compound & space group & case & functional & remark & surface energy γ [J m⁻²] \\
\hline
Al5 Mn2(11-20) surface & P6$_{3}$/mmc, no. 194 & - & r2SCAN & - & 1.52 \\
Mn6GeSi & P4/mmm & (001) surface & r2SCAN & - & 1.78 \\
Hf1 O4 W1(110) surface & Cmmm, no. 65 & - & r2SCAN & - & 1.50 \\
orthorhombic BeSiN2 & Pna21 & (110) surface & r2SCAN+rVV10 & may be polar & 2.97 \\
Fe1 O4 U1(111) surface & Pbcn, no. 60 & - & r2SCAN & - & 1.04 \\
Al1 Sb1 Te1 Zn1(01-18) surface & R3m, no. 160 & - & r2SCAN+rVV10 & - & 0.61 \\
Ag2 Ca1 O4(110) surface & I4$_{1}$/a, no. 88 & - & r2SCAN & - & 1.35 \\
Ni2 Y4 Zn3(081) surface & Cmmm, no. 65 & no spin & r2SCAN & - & 1.18 \\